DFT results

Cs3AlO3 in #14, gap: HSE06, wavelength: 589, thickness: 500 by r2SCAN with independent particles and HSE06's gap => spread of the onset of absorption between polarisations 0.40 eV, absorption coefficient at 589 nm 0.00 per μm, limiting solar efficiency of a film 500 nm thick 0.0 %, electronic permittivity by independent particles 3.08, Abbe number 31.5
BaAg2SnS4 in #23 by DD-RSH-CAM with spin-orbit coupling => calculated excess of the least direct gap over the band gap by DD-RSH-CAM 0.63 eV
Cu3In in #194, wavelength: 633, thickness: 10 by GGA-PBEsol => yellowness b* 1, chroma C* 27, share of sunlight that a flat surface absorbs 22 %, transmittance of daylight through a film 10 nm thick 54 %, width of the hyperbolic range of photon energy 0.00 eV, contrast of the reflectance between polarisations at 633 nm 7 points
MgSn2O5 in Cmcm by r2SCANh (remark: without LO-TO splitting) => top optical phonon 768 cm⁻¹
BiSc(BO3)2 in R-3 by r2SCAN+rVV10 => net moment 0.0 μB per atom
pyrite-type MgSe2 in #205 by r2SCAN+rVV10 => lattice thermal conductivity along a at 300 K by the Boltzmann equation in r2SCAN 7.40 W/(m K), lattice thermal conductivity along b at 300 K by the Boltzmann equation in r2SCAN 7.40 W/(m K), lattice thermal conductivity along c at 300 K by the Boltzmann equation in r2SCAN 7.40 W/(m K), free path beyond which half of the heat is carried at 300 K by the Boltzmann equation in r2SCAN 42.3 nm, mean lattice thermal conductivity with one isotope of each element at 300 K by the Boltzmann equation in r2SCAN 8.00 W/(m K), share of the heat-carrying phonons' scattering that is by four-phonon collisions at 300 K by the Boltzmann equation in r2SCAN 9.8 %
rhodium(III) bromide in #193 by r2SCAN+U+rVV10 => energy of formation -0.5 eV per atom [measured: RhBr3 (C2/m): formation enthalpy -50 kcal/mol (298 K)]
Zr3GaC4 in Pm-3m by r2SCAN, for the best-conducting or the mean polarisation (remark: above a zero of ε1 at 1.78 eV that is too damped to count) => energy of the lowest plasmon for the best-conducting or the mean polarisation 18.55 eV
ordered Hf0.5Zr2.5Zn2 in #123 by linear response in r2SCAN => electron-phonon coupling λ 0.64
Ti5Al3N in #193 by r²SCAN => width of the hyperbolic range of photon energy 0.00 eV, chroma C* 5, lightness L* 78, redness a* 2, yellowness b* 5, least plasma energy over polarisations 1.80 eV
Cr2B3 in #63 by LDA => calculated band gap 0.0 eV
zinc polonide in #216 by r²SCAN => energy of formation -0.3 eV per atom
KNbAs2O8 in #14 by r²SCAN => bulk modulus 26 GPa
BiFe(BO3)2 in #148 by r2SCAN+U => volume 11 Å³ per atom
InAlTe3 in #9 by DD-r2SCANH with spin-orbit coupling => calculated band gap 1.6 eV
MgCd2Te3 in #9 by at 0 K, r2SCAN+rVV10 => largest clamped Pockels coefficient r 5.15 pm/V, largest clamped n³r 84.4 pm/V, clamped n³r over the permittivity along the field in the best direction 9.16 pm/V